DFT results

Q: What does r2SCAN give for a (211) slab of titanium diantimonide [I4/mcm, no. 140]?
A: The work function is 4.42 eV.

Q: What does HSE06 give for barium pyrophosphate [Pnma, no. 62]?
A: The calculated band gap is 7.04 eV.

Q: What does r2SCAN give for the (102) surface of PrZnSbO [P4/nmm]?
A: The surface energy is 0.58 J/m².

Task: estimate the HSE06 result for CaIr<sub>2</sub>O<sub>6</sub> [P-31m, no. 162].
Answer: calculated band gap 1.46 eV

Q: What does r2SCAN give for a (01-1) slab of Zn<sub>12</sub>ZrGe<sub>5</sub>O<sub>24</sub> [P1, no. 1]?
A: The surface energy is 1.09 J/m².

Q: What does r2SCAN give for RbAg<sub>3</sub>Al<sub>2</sub> [Cmcm, no. 63]?
A: The density is 5.57 g/cm³, the energy above competing phases is -22 meV/atom, the cohesive energy is 2.85 eV/atom and the states at Fermi level is 0.27 per eV per atom.

Q: What does the study of doping limits (r²SCAN, against HSE06's band edges) give for YSc<sub>3</sub>O<sub>6</sub> [Ia-3, no. 206]?
A: The p-type doping limit above the valence-band top is 0.72 eV and the n-type doping limit below the conduction-band bottom is -0.32 eV.

Task: estimate the r2SCAN result for Sr3Al2Si2 [Immm].
Answer: bulk modulus 46 GPa